Computed values

cleavage of the TiF–NH2 bond in gas-phase TiF(NH2) by B2GP-PLYP-D3(BJ)//ωB97X-D3(BJ) (remark: not checked against measurements) -> D_0 4.04 eV
the gas-phase dissociation SeH(iPr) → SeH + iPr by ωB97M-V//ωB97X-D3(BJ) (remark: not checked against measurements) -> D_0 2.52 eV
gas-phase dissociation Zn(CH2SiMe3)Cl → Zn(CH2SiMe3) + Cl by PBE0-D3(BJ)//ωB97X-D3(BJ) (remark: not checked against measurements) -> D_0 4.61 eV
gas-phase dissociation SiCl3(NMe2) → SiCl3 + NMe2 by ωB97M-V//ωB97X-D3(BJ) (remark: not checked against measurements) -> D_0 4.21 eV
gas-phase dissociation SnH3(vinyl) → SnH2(vinyl) + H by PBE0-D3(BJ)//ωB97X-D3(BJ) (remark: not checked against measurements) -> D_0 3.06 eV
cleavage of the GeF–I bond in gas-phase GeFI by r2SCAN-D4//ωB97X-D3(BJ) (remark: not checked against measurements) -> D_0 2.97 eV
gas-phase dissociation Mo(NtBu)Cl → Mo(NtBu) + Cl by PBE0-D3(BJ)//ωB97X-D3(BJ) (remark: not checked against measurements; a ground state's spin is unsure) -> D_0 5.27 eV
gas-phase dissociation TiF4(NHMe2) → TiF4 + HNMe2 by PBE0-D3(BJ)//ωB97X-D3(BJ) (remark: not checked against measurements) -> D_0 0.91 eV
gas-phase dissociation AlCl(NMe2)2 → AlCl(NMe2) + NMe2 by B2GP-PLYP-D3(BJ)//ωB97X-D3(BJ) (remark: not checked against measurements) -> D_0 3.89 eV
cleavage of the V(OH)3–O bond in gas-phase VO(OH)3 by ωB97M-V//ωB97X-D3(BJ) (remark: not checked against measurements; unsure, as CCSD(T) disagrees) -> D_0 5.68 eV
gas-phase dissociation NMe2Pr → CH3NCH2CH2CH3 + CH3, parent molecule: N,N-dimethylpropylamine by PBE0-D3(BJ)//ωB97X-D3(BJ) (remark: not checked against measurements) -> D_0 3.12 eV
cleavage of the CH3–Cl bond in gas-phase CH3Cl by CCSD(T)//ωB97X-D3(BJ) (remark: not checked against measurements) -> D_0 3.49 eV
cleavage of the SiH–OH bond in gas-phase SiH(OH) by r2SCAN-D4//ωB97X-D3(BJ) (remark: not checked against measurements) -> D_0 4.98 eV
gas-phase dissociation InMe(iBu) → InMe + iBu by B2GP-PLYP-D3(BJ)//ωB97X-D3(BJ) (remark: not checked against measurements) -> D_0 0.92 eV
cleavage of the SiH2Br–H bond in gas-phase SiH3Br by B2GP-PLYP-D3(BJ)//ωB97X-D3(BJ) (remark: not checked against measurements) -> D_0 3.77 eV
gas-phase dissociation ZrCl(OMe)3 → ZrCl(OMe)2 + OCH3 by PBE0-D3(BJ)//ωB97X-D3(BJ) (remark: not checked against measurements) -> D_0 4.69 eV
gas-phase dissociation TMCTS → C4H15O4Si4 (SMILES C[Si]1O[SiH](C)O[SiH](C)O[SiH](C)O1) + H, parent molecule: 2,4,6,8-tetramethylcyclotetrasiloxane by PBE0-D3(BJ)//ωB97X-D3(BJ) (remark: not checked against measurements) -> D_0 3.84 eV
cleavage of the LaCl–O bond in gas-phase LaOCl by r2SCAN-D4//ωB97X-D3(BJ) (remark: not checked against measurements; a ground state's spin is unsure) -> D_0 7.64 eV
gas-phase dissociation Pt(acac) → Pt + acac, acac: acetylacetonato by B2GP-PLYP-D3(BJ)//ωB97X-D3(BJ) (remark: not checked against measurements; a ground state's spin is unsure) -> D_0 2.96 eV
gas-phase dissociation MoCp(NO) → Mo(NO) + Cp by B2GP-PLYP-D3(BJ)//ωB97X-D3(BJ) (remark: not checked against measurements; a ground state's spin is unsure) -> D_0 3.81 eV
separation of gas-phase P(NH2) into neutral P and NH2 fragments by B2GP-PLYP-D3(BJ)//ωB97X-D3(BJ) (remark: not checked against measurements; a ground state's spin is unsure) -> D_0 3.07 eV
the gas-phase dissociation GaMe3(C2H4) → GaMe3 + C2H4 by CCSD(T)//ωB97X-D3(BJ) (remark: not checked against measurements) -> D_0 0.22 eV
the gas-phase dissociation BMe2(O2CH) → BMe(O2CH) + CH3 by ωB97M-V//ωB97X-D3(BJ) (remark: not checked against measurements) -> D_0 3.47 eV
the gas-phase dissociation GaBr3(py) → GaBr3 + pyridine, py: pyridine by PBE0-D3(BJ)//ωB97X-D3(BJ) (remark: not checked against measurements) -> D_0 1.41 eV